Calculations on gaseous BiCl⁺ (doublet, cation of: bismuth monochloride) with ωB97X-D3(BJ) yield an E_ZPE of 0.026 eV and a harmonic frequency of 426 1/cm.